Calculated properties

1. W2Nb2SeS3Te4 (space group P3m1): rVV10 (remark: doubtful: the cell and its end members may not have kept one structure) formation energy referenced to the P3m1 phases of WNbS2Te2 and WNbSe2Te2 6.745 meV/atom
2. trigonal WNbSeSTe2 (space group #156): LDA (remark: doubtful: it includes the strain energy of another functional's geometry) formation energy referenced to the P3m1 phases of WNbS2Te2 and WNbSe2Te2 7.425 meV/atom